Computed values

the third transition state in the aqueous cleavage of the Ta-O bond of TaO(OH)2-OTaO(OH)2 (a cluster model of Ta2O5) by HF (4 further explicit waters, etchant at 1 mol/L, a path on which the metal first binds the new group; at this point: Ta-O breaks) was studied in ωB97M-V/SMD//B3LYP-D4 (remark: the vibrations don't confirm a saddle), where its Wiberg index of the scissile Ta–O bond to the leaving group equals 0.04, its central Ta atomic charge (IAO) equals 1.97 e and its IAO partial charge of the leaving oxygen atom equals -0.78 e.
Within ωB97M-V/SMD//B3LYP-D4, the Ta₂O₅ model cluster TaO(OH)₂-OTaO(OH)₂ at the first transition state of its tantalum–oxygen bond cleavage by H₃PO₄ in aqueous medium (1 further explicit water, etchant at 1 mol/L, a path on which the metal first binds the new group; at this point: Ta-O forms) is found to have a Wiberg index of the scissile Ta–O bond to the leaving group of 0.89, a central Ta atomic charge (IAO) of 2.00 e, an IAO partial charge of the leaving oxygen atom of -0.83 e and a Ta-O WBO (bond being formed) of 0.14.